{"formula": "Mn2Co3Ni3", "sg": "P4mm", "xc": "PET-OMat-S (machine-learned potential)", "E_f [eV/atom]": -0.02}
{"formula": "TaFe4Zn", "sg": "F-43m", "case": "neutral nitrogen interstitial defect, 24-site supercell", "xc": "r2SCAN+rVV10", "density of states within about 0.4 eV of the Fermi energy [states/eV per atom]": 0.608, "spin polarization ratio near the Fermi energy [%]": -7.10, "net spin magnetic moment per cell [μB]": 27.86, "maximum local spin moment [μB]": 2.376}
{"formula": "Ca2ZnGa6 (110)", "sg": "C2/m", "case": "20.1 Å thick", "xc": "DFT-PBEsol", "work function [eV]": 3.32}
{"formula": "ordered Cd0.5Zn0.5S0.5Se0.5 (100)", "sg": "Pmn21", "case": "6.1 Å thick", "xc": "r2SCAN+D4", "ionisation energy [eV]": 6.18}